[HSE06 ΔSCF on r²SCAN+rVV10 geometries] hydroxylated monoclinic HfO2 (-111) facet with 2.3 terminal OH and 2.3 μ-OH groups per nm², I atom (bonded to H, and to Hf of the surface) of intact adsorbed HI, adsorption density 0.76 nm⁻² (remark: its lab check passed, but had no case like this; at best metastable, as a reacted form is lower): BE(I 3d5/2) relative to E_vac of the surface prior to adsorption (single-line experimental calibration) = 626.36 eV
[r²SCAN on HSE06 geometries] bixbyite In2O3 (Ia-3, #206), defect pair of N at the O position and Zn at the In position, charge -1, spin 1/2, on the In site with 6 O at a mean 2.19 Å, about C1 symmetry, nucleus: In with 5 O at 2.15 to 2.28 Å and 1 N at 2.16 Å, 2.16 Å from the atom with the most spin (remark: the isotropic part lacks core polarization): isotropic part of the ¹¹⁵In hyperfine interaction = -193 MHz, b(¹¹⁵In) (A∥ = a + 2b) = -4.20 MHz
[r²SCAN] quartz-type GeO2, migration of the Cr interstitial, path: the lowest for long-range travel along one line, charge +3 (remark: not checked against measurements): migration barrier Em = 0.71 eV
[r²SCAN on HSE06 geometries] α-quartz SiO2, defect pair of S at the O position and Sn at the Si position, charge +3, spin 1/2, about C1 symmetry, nucleus: O with 1 S at 1.55 Å and 1 Si at 1.74 Å, 1.55 Å from the atom with the most spin (remark: in a test radical the isotropic part was over 25% off the all-electron value): ¹⁷O Fermi contact term = -27.2 MHz, electron–nuclear dipolar coupling constant T for ¹⁷O (A∥ = A_iso + 2T) = -26.9 MHz